Calculations on the (110) surface of CdHg2Te3 (F222) (7.5 Å film) with DFT (LDA) yield a WF of 4.92 eV.
Calculations on the (10-10) surface of MgZn2-type Mg2Ba (5.7 Å thick film) with DFT (LDA) yield a WF of 1.21 eV.